Computed values

Formula & Space group & System & Method & Remark & Result \\
\hline
m-HfO₂ & - & Be substituting for Hf, charge -1, spin 1/2, about C1 symmetry, nucleus: O with 3 Hf at 2.11 to 2.24 Å and 1 O at 2.19 Å, with the most spin & PBEsol on HSE06 geometries & this charge is never the stable one & isotropic ¹⁷O hyperfine coupling a -20.3 MHz; axial ¹⁷O hyperfine coupling b (A∥ = a + 2b) -81.5 MHz; quadrupole coupling eQVzz/h of ¹⁷O -7.83 MHz; net spin on the atom (in its Voronoi cell) 0.529 electrons \\
α-Al₂O₃ & - & defect pair of Mg substituting for Al and C substituting for Al, charge +2, spin 1, about C1 symmetry, nucleus: O with 2 Al at 1.85 to 1.90 Å and 1 Mg at 1.97 Å, with the most spin & HSE06 & - & isotropic ¹⁷O hyperfine coupling a -25.0 MHz; axial ¹⁷O hyperfine coupling b (A∥ = a + 2b) -61.9 MHz; quadrupole coupling eQVzz/h of ¹⁷O -13.7 MHz; field-gradient asymmetry η 0.10; net spin on the atom (in its Voronoi cell) 0.813 electrons; net s spin on the atom (in its PAW sphere) 0.012 electrons \\
rutile TiO₂ & - & Co substituting for Ti, charge 0, spin 1/2, about C1 symmetry, nucleus: O with 3 Ti at 1.94 to 1.96 Å, 4.05 Å from the atom with the most spin & HSE06 & a lower, rearranged state exists & isotropic ¹⁷O hyperfine coupling a -0.44 MHz; axial ¹⁷O hyperfine coupling b (A∥ = a + 2b) -0.60 MHz; quadrupole coupling eQVzz/h of ¹⁷O 1.75 MHz; field-gradient asymmetry η 0.76; net spin on the atom (in its Voronoi cell) 0.003 electrons; net p spin on the atom (in its PAW sphere) 0.002 electrons \\
HfZrO4 & Pc & Al on Hf's site next to Ti on Hf's site, polar orthorhombic phase, Hf and Zr in alternate (001) planes, charge -2, spin 1/2, about C1 symmetry, nucleus: O with 1 Hf at 2.00 Å, 1 Zr at 2.10 Å and 1 Ti at 2.13 Å, 2.13 Å from the atom with the most spin & HSE06 & - & isotropic ¹⁷O hyperfine coupling a 1.27 MHz; axial ¹⁷O hyperfine coupling b (A∥ = a + 2b) -2.04 MHz; quadrupole coupling eQVzz/h of ¹⁷O 1.75 MHz; field-gradient asymmetry η 0.56; net spin on the atom (in its Voronoi cell) 0.019 electrons; net p spin on the atom (in its PAW sphere) 0.003 electrons \\